Calculated properties

LDA+SOC gives a (001)-oriented VO surface in P4/nmm, No. 129 (17.9 Å film) (remark: doubtful: it includes the strain energy of another functional's geometry) a specific surface energy of 0.40 J m⁻².
HSE06 gives a (001)-oriented HfB surface in Cmcm, No. 63 (11.2 Å film) (remark: doubtful: it includes the strain energy of another functional's geometry) a specific surface energy of 2.87 J m⁻².
r2SCAN gives the (100) surface of In2AlAsSb2 in I-4m2 (4.4 Å film) a specific surface energy of 0.45 J m⁻².
PET-OMat-S+D3(BJ) (machine-learned potential) predicts that a (010)-oriented CuAl2Se3I surface in Cm, No. 8 (7.8 Å film) has a specific surface energy of 0.60 J m⁻².